First-principles data

At the LDA level, a freestanding sheet of WNbTe4 (under an in-plane biaxial strain of -1%) shows a work function of 5.0 eV.

At the PBE level, a freestanding sheet of VSSe (lattice fixed to that of MoSSe) (remark: doubtful) shows a work function of 5.5 eV.

According to LDA, a sheet of CuO (+1.2% uniaxial strain in its plane, at right angles to a shortest lattice vector) has a work function of 5.4 eV.

At the PBE level, a freestanding sheet of TaMoS4 (under an in-plane biaxial strain of +3%) shows a work function of 6.0 eV.

At the PBEsol level, a freestanding sheet of PdNb2S6 (under an in-plane biaxial strain of +1%) shows a work function of 5.7 eV.

At the PBEsol level, a freestanding sheet of ZnIn2S4 (indium zinc sulfide) (remark: doubtful) shows a work function of 4.5 eV.

At the PBEsol level, a freestanding sheet of VOBr (vanadium(III) oxide bromide) (uniaxial Δa/a0 = +1%, with a the shortest lattice vector) shows a work function of 4.9 eV.

According to PBEsol, a freestanding sheet of SnTeSe has a work function of 5.2 eV.

At the LDA level, a freestanding sheet of Hf2ZrSnSe8 shows a work function of 5.8 eV.

At the PBEsol level, a sheet of TiSSe shows a work function of 5.4 eV.

According to r2SCAN, a freestanding sheet of SnSSe (lattice fixed to that of MoSSe) (remark: doubtful) has a work function of 5.5 eV.

At the PBEsol level, a freestanding sheet of NbSe2 (niobium(IV) selenide) shows a work function of 5.0 eV.